Simulation summary

Task: estimate the DD-RSH-CAM result for Y on C's site in 4H-SiC (P63mc) (on the 2a site with 4 Si neighbours at a mean 1.89 Å).
Answer: d<sub>min</sub>(Y–Si), q = +2 2.36 angstrom, magnitude of the Y displacement from its lattice site for defect charge +2 0.98 angstrom, d<sub>min</sub>(Y–Si), q = +1 2.35 angstrom, magnitude of the Y displacement from its lattice site for defect charge +1 0.94 angstrom, d<sub>min</sub>(Y–C), q = -1 2.41 angstrom and magnitude of the Y displacement from its lattice site for defect charge -1 0.95 angstrom